DFT results

Q: What does r²SCAN give for Cr substituting for Al in B20 PtAl (P213) (1 in 16)?
A: The cell length a is 4.885 Å, the avg. dopant–NN distance (7 neighbors) is 2.665 Å and the change in average atomic volume is 0.442 %.

Q: What does HSE06 give for Nb substituting for Al in B2 PdAl (Pm-3m) (1 in 16)?
A: The density of states within about 0.4 eV of the Fermi energy is 0.350 states/eV per atom.

Task: estimate the WC result for NiCu3Al (Cm).
Answer: V/N 11.9 Å³ per atom

Task: estimate the PBEsol result for the (110) surface of Ti2WAl (Fm-3m) (8.9 Å film).
Answer: workfunction 4.47 eV